DFT results

At the G0W0 from HSE06 level, Cl12Ga3InTe8 (space group R32) (start: HSE06) shows a lowest direct QP gap from one-shot GW starting from HSE06 of 2.90 eV and a difference between the lowest direct and fundamental band gaps (E_dir − E_g) from G₀W₀ on top of HSE06 of 0.06 eV.
At the DFT-r2SCAN level, C2CuNi2 (space group P-3m1) (remark: the magnetic order is undecided) shows a largest site-resolved magnetic moment of 0.82 μB, a μ_0M_s of 0.31 T, a spin polarization ratio at the Fermi energy (absolute value) of 65 % and a lowest energy among non-FM spin configurations, referenced to FM of 0.0 meV per magnetic atom.